DFT results

amorphous oxide with a metal composition of In:Ga:Zn = 10:1:1, O atom (bonded to 3 In; 3.22 Å from the defect) at an O vacancy holding one H (charge -1; as H on metal; the missing O was bonded to 2 In and 1 Ga; nearest metals Ga at 2.0 Å, In at 2.7 Å, In at 3.0 Å, In at 3.1 Å and In at 3.4 Å)
functional: HSE06 on r2SCAN geometries
remark: such values missed their lab check; a learned potential made the glass; it may ionize in a larger cell; metals trap two of the electrons, and in HSE06 such forms are almost never as stable as charge +1; includes a lasting rearrangement of the glass
C_Q (e²qQ/h) of ¹⁷O: 4.17 MHz

adsorbate-free In2O3(111) (bixbyite), ligand transfer O* + NbF5 → O-NbF4* + F*, which hands F to a top In atom (originally bonded to 5 O), 1.78 nm² cell
functional: RPBE//r2SCAN+rVV10
remark: not checked against measurements; a higher saddle may lie on the way
energy barrier from the adsorbed state: 0.93 eV
energy of the transition state relative to the isolated reactants: -0.04 eV
Eb,rev: 0.79 eV